Computed values

According to LAK + Landauer transport, Co substituting for Cu at the (211) twin boundary in θ-CuAl2 (solute coverage of 1.36 nm⁻²) (remark: the same calculation in r2SCAN missed its lab check on pure metals' clean boundaries; may include another fault beside the boundary; may not be converged) has an excess specific resistance relative to the clean boundary of 0.039 fΩ m², an areal resistance of 0.987 fΩ m², a 1 − T̄ (T̄ = mean electron transmission probability) of 47.9 % and a Landauer conductance per unit cross-sectional area of 0.4856 ×10¹⁵ S/m².

At the PBEsol + Landauer transport level, the Σ3 (112) symmetric tilt grain boundary about the [1-10] axis in CsCl-type RuAl, with Mn substituting for Ru (solute coverage of 1.15 nm⁻²) (remark: the same calculation in r2SCAN missed its lab check on pure metals' clean boundaries; what a magnetic solute adds depends strongly on the functional; may not be converged) shows an excess specific resistance relative to the clean boundary of 0.134 fΩ m², an areal resistance of 0.756 fΩ m², a 1 − T̄ (T̄ = mean electron transmission probability) of 50.8 % and a Landauer conductance per unit cross-sectional area of 0.6716 ×10¹⁵ S/m².

At the r²SCAN + Landauer transport level, Si at the Σ9 (221)[1-10] symmetric tilt grain boundary in fcc Ir (interstitial dopant, areal concentration 2.25×10¹⁸ m⁻²) (remark: this method missed its lab check on pure metals' clean boundaries; may not be converged) shows an excess specific resistance relative to the clean boundary of 0.082 fΩ m², an areal resistance of 0.716 fΩ m², a 1 − T̄ (T̄ = mean electron transmission probability) of 58.4 % and a Landauer conductance per unit cross-sectional area of 0.8155 ×10¹⁵ S/m².

According to PBEsol + Landauer transport, S at the Σ3 STGB (boundary plane (111), tilt axis [1-10]) in bcc Mo (interstitial dopant, areal concentration 1.45×10¹⁸ m⁻²) (remark: the same calculation in r2SCAN missed its lab check on pure metals' clean boundaries; may not be converged) has an excess specific resistance relative to the clean boundary of 0.036 fΩ m², an areal resistance of 0.808 fΩ m², a 1 − T̄ (T̄ = mean electron transmission probability) of 50.3 % and a Landauer conductance per unit cross-sectional area of 0.6224 ×10¹⁵ S/m².

According to LAK + Landauer transport, P-decorated Σ5 (310)[001] symmetric tilt GB in face-centred cubic Rh (interstitial dopant, areal concentration 4.38×10¹⁸ m⁻²) (remark: the same calculation in r2SCAN missed its lab check on pure metals' clean boundaries; the solute changed the boundary's structure; may not be converged) has an excess specific resistance relative to the clean boundary of 0.032 fΩ m², an areal resistance of 0.534 fΩ m², a 1 − T̄ (T̄ = mean electron transmission probability) of 56.0 % and a Landauer conductance per unit cross-sectional area of 1.047 ×10¹⁵ S/m².

According to r²SCAN + Landauer transport, Co at the Σ9 (114)[1-10] symmetric tilt grain boundary in bcc W (substituting for W, 4.69 solute atoms per nm²) (remark: this method missed its lab check on pure metals' clean boundaries; what a magnetic solute adds depends strongly on the functional; the functionals differ on the solute's moment; may not be converged) has an excess specific resistance relative to the clean boundary of 0.23 fΩ m², an areal resistance of 1.56 fΩ m², a 1 − T̄ (T̄ = mean electron transmission probability) of 57.5 % and a Landauer conductance per unit cross-sectional area of 0.3694 ×10¹⁵ S/m².

At the r²SCAN + Landauer transport level, an interstitial C solute at the symmetric Σ5 (210) grain boundary with tilt axis [001] in CsCl-structure NiAl (solute coverage of 1.36 nm⁻²) (remark: this method missed its lab check on pure metals' clean boundaries; may not be converged) shows an excess specific resistance relative to the clean boundary of -0.055 fΩ m², an areal resistance of 0.762 fΩ m², a 1 − T̄ (T̄ = mean electron transmission probability) of 43.7 % and a Landauer conductance per unit cross-sectional area of 0.5730 ×10¹⁵ S/m².

According to PBEsol + Landauer transport, Cl substituting for Si at the Σ3 (112)[1-10] symmetric tilt grain boundary in fluorite CoSi2 (solute coverage of 2.89 nm⁻²) (remark: the same calculation in r2SCAN missed its lab check on pure metals' clean boundaries; the solute changed the boundary's structure; may not be converged) has an excess specific resistance relative to the clean boundary of 0.080 fΩ m², an areal resistance of 1.68 fΩ m², a 1 − T̄ (T̄ = mean electron transmission probability) of 57.9 % and a Landauer conductance per unit cross-sectional area of 0.3439 ×10¹⁵ S/m².

According to LAK + Landauer transport, W substituting for Al at the Σ5 (210)[001] symmetric tilt grain boundary in L12 Al3Sc (0.89 solute atoms per nm²) (remark: the same calculation in r2SCAN missed its lab check on pure metals' clean boundaries; may not be converged) has an excess specific resistance relative to the clean boundary of 0.55 fΩ m², an areal resistance of 2.11 fΩ m², a 1 − T̄ (T̄ = mean electron transmission probability) of 54.8 % and a Landauer conductance per unit cross-sectional area of 0.2597 ×10¹⁵ S/m².

At the PBEsol + Landauer transport level, interstitial sulfur at an asymmetric 70° grain boundary in hexagonal close-packed ruthenium, boundary planes (10 -6 -4 1)/(8 -6 -2 -9) (site ranked 40 of 76 by stability with a machine-learned interatomic potential (1 = most stable), 0.99 solute atoms/nm²) (remark: the same calculation in r2SCAN missed its lab check on pure metals' clean boundaries) shows an excess specific resistance relative to the clean boundary of 0.092 fΩ m², an areal resistance of 0.855 fΩ m², a ⟨R⟩ for electrons impinging from the (10 -6 -4 1) grain of 54.6 %, a ⟨R⟩ for electrons impinging from the (8 -6 -2 -9) grain of 60.1 % and a Landauer conductance per unit cross-sectional area of 0.6704 ×10¹⁵ S/m².

At the r²SCAN + Landauer transport level, the H-doped Σ13 (320)[001] symmetric tilt GB in fcc Cu (interstitial dopant, areal concentration 4.34×10¹⁸ m⁻²) (remark: this method missed its lab check on pure metals' clean boundaries; may not be converged) shows an excess specific resistance relative to the clean boundary of 0.076 fΩ m², an areal resistance of 0.193 fΩ m², a 1 − T̄ (T̄ = mean electron transmission probability) of 18.4 % and a Landauer conductance per unit cross-sectional area of 0.9516 ×10¹⁵ S/m².

At the LAK + Landauer transport level, H incorporated interstitially at a (101) twin boundary (TB) in MnP-type NiSi (solute coverage of 0.99 nm⁻²) (remark: the same calculation in r2SCAN missed its lab check on pure metals' clean boundaries; a lower structure may exist; may not be converged) shows an excess specific resistance relative to the clean boundary of -0.19 fΩ m², an areal resistance of 1.57 fΩ m², a 1 − T̄ (T̄ = mean electron transmission probability) of 49.2 % and a Landauer conductance per unit cross-sectional area of 0.3143 ×10¹⁵ S/m².